compound  symmetry  case  method  remark  result
Si4TaW  C2/m  -  GGA-PBE  -  density of states within about 0.2 eV of the Fermi energy 0.238 states/eV per atom
InN  -  Zr incorporated on the In sublattice (Zr_In), 1-in-18 replacement  GGA-PBEsol  -  lattice constant a 3.536 Å; c 5.709 Å; average of the 4 shortest interatomic distances from the doping site 2.079 Å; change in average atomic volume 0.399 %
(110) InMnNi2 surface  Fm-3m  film thickness 4.2 Å  GGA-PBEsol  -  specific surface energy 1.56 J/m²
C5Si4Sn  R3m  neutral Cu interstitial (Cu_i), 30-atom cell, chemical potentials of the pure elements  MACE-MPA-0 (machine-learned potential)  -  formation enthalpy 3.84 eV
β-N4Si3  -  neutral Si vacancy (V_Si), 42 atoms/cell  GGA-PBE  doubtful: the moment doesn't fit the electron count, so bands are partly filled on this k-mesh  total magnetic moment per cell 3.846 Bohr magnetons; largest atomic spin magnetic moment 0.697 Bohr magnetons
C5Hf2Mo2Nb2  Cm  -  GGA-PBEsol  -  lattice constant a 5.505 Å; b-axis length 9.318 Å; c 5.501 Å; interaxial angle β in the conventional cell 110.5 deg
MoS4Sn  Cm  atomically thin sheet, thickness of 2 layers  LDA  -  density of states within about 0.2 eV of the Fermi energy 0.347 states/eV per atom
InTe  R3m  atomically thin sheet, 1L  r²SCAN+D3(BJ)  -  ionization potential 5.72 eV
Mo2S7SeW2  Cm  neutral S vacancy (V_S) (site 1 of 7), 24-atom cell, chemical potentials of the pure elements  PBE+D3(BJ)  -  formation enthalpy 3.43 eV
HgZnSSe  R3m  neutral Zn vacancy (next to 4 S), 48-atom cell, from the pure elements  GGA-PBEsol  -  formation enthalpy 3.10 eV
Al2As5Ga4P  P1  -  r²SCAN  -  crystallographic density Dx 4.571 g/cc; average nearest-neighbour interatomic distance 2.417 Å; lattice constant a 6.878 Å; b-axis length 6.879 Å; c 7.657 Å; mean P–neighbor distance (4 nearest neighbors) 2.383 Å
MnTiP2  P-3m1  Se substituting for P, 12.5% Se  GGA-PBE  -  lattice constant a 3.422 Å; c 5.810 Å; average of the 6 shortest interatomic distances from the doping site 2.548 Å; change in average atomic volume 2.178 %
hcp Fe  P63/mmc  -  GGA-PBE  doubtful  density of states within about 0.2 eV of the Fermi energy 1.254 states/eV per atom; mean carrier speed at the Fermi energy 3.620 10⁵ m/s
KLaO6Ti2  P4/mmm  Ba incorporated on the K sublattice (Ba_K), 1-in-4 replacement  r²SCAN  -  lattice constant a 3.928 Å; c 7.841 Å; average of the 12 shortest interatomic distances from the doping site 2.834 Å; change in average atomic volume 1.169 %
(11-20) CdHgSSe surface  P3m1  film thickness 8.5 Å  r²SCAN  -  specific surface energy 0.24 J/m²
Ga2InN3  P3m1  Pb incorporated on the In sublattice (Pb_In) (site 1 of 2), 1-in-6 replacement  MACE-MPA-0 (machine-learned potential)  -  substitution energy E_sub 1.86 eV
L12 Pt3Ni  Pm-3m  neutral Pt-on-Ni antisite, 32-atom cell  r²SCAN  -  density of states within about 0.4 eV of the Fermi energy 1.222 states/eV per atom; spin polarization near the Fermi level -7.60 %; largest atomic spin magnetic moment 1.123 Bohr magnetons
(100) Co2Si2TaTi surface  Pmn2_1  film thickness 5.5 Å  GGA-PBEsol  -  vacuum work function 4.63 eV
(10-10) hcp Zn surface  -  film thickness 9.0 Å  LDA  doubtful  density of states within about 0.4 eV of the Fermi energy 0.300 states/eV per atom
(10-10) ReRu surface  R-3m  film thickness 6.3 Å  RPBE  -  density of states within about 0.2 eV of the Fermi energy 1.010 states/eV per atom
(11-20) AsGaInP surface  P3m1  film thickness 4.1 Å  PBE+D4  -  calculated direct band gap 1.768 eV
(11-20) CoCu surface  R-3m  film thickness 8.6 Å  LDA  -  density of states within about 0.2 eV of the Fermi energy 1.091 states/eV per atom; spin polarization near the Fermi level -66.46 %; largest atomic spin magnetic moment 1.719 Bohr magnetons
(11-20) AuPt surface  P-6m2  film thickness 12.5 Å  LDA  -  density of states within about 0.2 eV of the Fermi energy 0.576 states/eV per atom
(11-20) AsSbSrZn2 surface  P3m1  film thickness 8.7 Å  GGA-PBEsol  -  calculated band gap 0.71 eV